Calculations on K2VO3 (Cmce, no. 64) with r2SCAN yield a heat of formation of -2.33 eV/atom.
Calculations on BaAg2SiTe4 (I-42m, no. 121) with r2SCAN+rVV10 yield a magnetization M of 0.00 μ_B/atom.
Calculations on aluminum antimonide (F-43m, no. 216) with HSE06 yield a calculated E_g^dir of 2.24 eV and a calculated band gap including spin-orbit coupling of 1.55 eV. When it is measured, the smallest direct gap is 2.22 eV (zincblende, 298 K, electroreflectance) and the band gap is 1.62 eV (zincblende).
Calculations on Ga2ZrSe4 (R3m, no. 160) with HSE06 yield a heat of formation of -1.06 eV/atom.
With r2SCAN, we obtain for the (10-10) surface of ThRu2P2 (P3221) (remark: may be polar) a surface energy of 1.83 J m⁻².
Calculations on TlNbB2O6 (Pna2_1, no. 33) with r2SCAN yield an E_ST(h⁺) of 0.87 eV and a separation between the STH level and the top of the valence band of 2.17 eV.
With r2SCAN+rVV10, we obtain for a (100)-oriented Hg10GeTcSe4S8 surface (P1, no. 1) a surface energy of 0.30 J m⁻².
Calculations on a (0001)-oriented Ti6TaZn3Ga18 surface (R-3, no. 148) with r2SCAN (remark: on (0001), next to Ga and Ta) yield a r²SCAN co-adsorption energy of adjacent H2 fragments of -0.21 eV.